DFT results

Q: What does PBE give for ZrO2 (P42/nmc) (+3% biaxial strain in the (001) plane, other dimensions held)?
A: The min. optical phonon freq. at Γ (imag. as negative) is -58.50 cm-1, the one-third of the trace of the high-frequency dielectric tensor is 5.538, the long-wavelength refractive index n∞ averaged over polarisation directions is 2.353 and the birefringence (ne − no) is -0.234.
Experiment gives ZrO2 (tetragonal, P42/nmc) a refractive index of 2.05 (film, visible region, approximate). Experiment gives unstrained ZrO2 (baddeleyite, P21/c) a size of the birefringence of 0.07 (single crystal, at 589 nm). Experiment gives unstrained ZrO2 (tetragonal, P42/nmc) an electronic permittivity of 4.9 (orientation average).

Task: estimate the r²SCAN result for Cd₃SSe₂ (I-4m2, no. 119).
Answer: min. optical phonon freq. at Γ (imag. as negative) 40.16 cm-1